Calculated properties

* SnGeHf2O6, sheet, +1% biaxial strain in its plane: GGA-PBEsol (remark: doubtful) electron affinity 2.78 eV
* orthorhombic InAlPSb (Pmm2), biaxially strained by -0.75% in the (010) plane: r²SCAN strain energy E$_{s}$ 1.198 meV atom⁻¹, half-trace of the in-plane stress tensor (compression negative) -0.935 GPa
* Hg2SSe (R3m), on the lattice of Cd2SSe: optB86b-vdW+U calculated band gap 0.00 eV
* Cs$_{2}$AgSbBr$_{6}$ double perovskite: GGA-PBEsol direction-averaged optical dielectric constant 6.104, n$_{∞}$ (orientational average) 2.471, signed birefringence (n$_{ε}$ − n$_{ω}$) 0.000
* cubic CrSe (Fm-3m), pressure: 3 GPa: r²SCAN magnetization M 2.00 μB per atom
* hexagonal La$_{2}$O$_{3}$: HSE06@PBE calculated band gap 5.69 eV; vs measured: band gap 6.0 eV (approximate)
* trigonal PbMgSeTe (P3m1), pressure: 1.5 GPa: LDA volume per atom 31.9 Å³/atom
* trigonal Ag$_{9}$Au$_{5}$ (P3m1): PET-OMAD-S (machine-learned potential) bulk modulus B$_{0}$ 131 GPa
* Co3ZnC (Pm-3m): r²SCAN near-Fermi-level density of states (DOS, window half-width ≈ 0.2 eV) 0.684 states/eV per atom, near-E$_{F}$ spin polarization -53.41 %, maximum local spin moment 1.596 μB
* h-BN (P63/mmc), -2% biaxial strain in the (0001) plane: rev-vdW-DF2 unit-cell edge length a 2.460 angstrom, lattice parameter c 6.524 angstrom, crystallographic density D$_{x}$ 2.411 g cm⁻³, mean nearest-neighbour distance 1.420 angstrom, minimum first-shell distance around N 1.420 angstrom, longest N–X distance (X = first-shell neighbor) 1.420 angstrom; vs measured: unstrained BN (hexagonal (h-BN), P63/mmc): a = 2.504, c = 6.661 Å; unstrained BN (hexagonal, P63/mmc): density 2.27 g/cm³ (theoretical density)
* trigonal Sc$_{2}$InN$_{3}$ (P-3m1), pressure: 1.5 GPa: GGA-PBE volume per atom 11.9 Å³/atom
* monoclinic PdNiSi$_{2}$ (P2$_{1}$), ε_[001] = -0.75%, uniaxial: GGA-PBEsol longest Si–X distance (X = first-shell neighbor) 3.058 angstrom